{"formula": "Hf₄C₃N", "sg": "R3̄m", "xc": "r²SCAN", "shear modulus [GPa]": 201, "Young's modulus [GPa]": 476}
{"formula": "BaSrLa2Ga2O8", "sg": "P21", "case": "temperature: 300", "xc": "Boltzmann equation in PET-MAD, on a structure that the potential relaxed and DFT didn't", "share of the lattice thermal conductivity that is tunnelling between modes at 300 K by the Boltzmann equation in a learned potential [%]": 44.29, "share of the heat-carrying phonons' scattering that is by four-phonon collisions at 300 K by the Boltzmann equation in a learned potential [%]": 9.6, "free path beyond which half of the heat is carried at 300 K by the Boltzmann equation in a learned potential [nm]": 8.1, "lattice thermal conductivity along a at 300 K by the Boltzmann equation in a learned potential [W/(m K)]": 1.21, "lattice thermal conductivity along b at 300 K by the Boltzmann equation in a learned potential [W/(m K)]": 1.11, "lattice thermal conductivity along c at 300 K by the Boltzmann equation in a learned potential [W/(m K)]": 1.50}
{"formula": "AgInAl₄Te₈", "sg": "C2", "xc": "AMSET without the carriers' screening of phonons (r²SCAN's bands fitted to HSE06's, with spin-orbit coupling)", "peak power factor with electrons at 600 K by AMSET along the best axis [μW/(cm K²)]": 11.5, "conductivity with 10¹⁹ electrons per cm³ at 600 K by AMSET [S/cm]": 102, "mobility with 10¹⁹ electrons per cm³ at 600 K by AMSET [cm²/(V s)]": 64}
{"formula": "CuAu₃O₆", "sg": "P1", "case": "temperature: 900, bands: hse06, carriers: electrons, doping: 19", "xc": "phonons at Γ and the response to a field (r²SCAN)", "static permittivity, as AMSET was given it": 10.8, "polar phonon's effective energy [meV]": 64}